Simulation summary

* BNB(ads) → BN(ads) + B(ads) on the Ir(111) surface: rev-vdW-DF2 breaking N-B bond distance at the TS 2.60 Å, absolute value of the transition-state imaginary frequency, frozen slab 125 cm-1, net atomic Bader charges summed over the adsorbate in the transition state 0.25 e, ZPE difference between transition state and initial state -0.03 eV
* the reaction BNB* → BN* + B* on Ru(0001): rev-vdW-DF2 breaking N-B bond distance at the TS 2.85 Å, absolute value of the transition-state imaginary frequency, frozen slab 132 cm-1, net atomic Bader charges summed over the adsorbate in the transition state -0.40 e, ZPE difference between transition state and initial state -0.04 eV